When Mg$_3$Cd$_2$ZnTe$_6$ in P$\bar{4}$m2, No. 115 is calculated with DFT-HSE06, the volume is 33.4 Å³ per atom. When VMn$_2$Si in P4/mmm, No. 123 (-1.5% biaxial strain in the (001) plane) is calculated with CHGNet 0.3.0 (machine-learned potential) (remark: doubtful: it relaxed to a cell whose proportions differ from the given one's by over 8%), the volume is 11.4 Å³ per atom.